## Ba3C (P63/mcm, #193), (0001) in-plane biaxial strain of +0.5%
PET-OMat-S (machine-learned potential) results
strain-induced change in total energy: 0.234 meV per atom
⟨σ_∥⟩ (tension positive): 0.145 GPa

## BaCaHf2O6 (P4/mmm, #123), in the unit cell of BaSrHf2O6
HSE06@PBE results
calculated energy band gap: 5.42 eV

## Pt3PdGe2Si2 (Pm, #6), (001) in-plane biaxial strain of +2%
SevenNet-0 (machine-learned potential) results
strain-induced change in total energy: 3.532 meV per atom
⟨σ_∥⟩ (tension positive): 1.680 GPa

## AlB3N2P2, 2D form, under an in-plane biaxial strain of +3%
PET-OMat-S (machine-learned potential) results
strain-induced change in total energy: 23.06 meV per atom
mean in-plane 2D stress (positive = tensile): 5.772 N/m

## PbSiGe2 (Pmm2, #25)
DFT-LDA results
ΔH_f: 0.23 eV per atom

## FeReS4 (P2/m, #10)
LDA (VWN) results
DOS near E_F (about ±0.2 eV): 0.323 states/eV per atom

## Gd2ScAlO6 (P4/mmm, #123)
GGA-PBE results
magnetic moment: 1.40 μB/atom

## 6R-CaSi2 (R-3m)
r²SCAN results
DOS near E_F (about ±0.2 eV): 0.147 states/eV per atom

## Sb2S2Te (I4/mmm, #139), at 1 GPa
revTPSS results
remark: doubtful
DOS near E_F (about ±0.2 eV): 0.126 states/eV per atom

## V4ZnC3 (P63/mmc)
GGA-PBEsol results
DOS near E_F (about ±0.4 eV): 0.496 states/eV per atom

## Bi4S3Te3 (Cm, #8), (100) biaxial strain, ε_∥ = +2.4%, ε_⊥ = 0
PBE+D3(BJ) results
average nearest-neighbour interatomic distance: 2.940 Å
shortest Bi–X distance (X in the first shell): 2.767 Å
distance from bismuth to the furthest atom in its first coordination sphere: 3.316 Å

## ZrPb2O6 (C222)
MACE-MPA-0 (machine-learned potential) results
wavenumber of the lowest-lying optical phonon at the Brillouin zone centre (negative if imaginary): -58.00 1/cm